Computed values

* Hg1 P1 Sb1 [P3m1]: HSE06, intrinsic part, bands filled at 300 K HSE06 SHC 339 ħ/e S/cm, collinear spin Hall conductivity from HSE06 with spins parallel to the spin current 170 ħ/e S/cm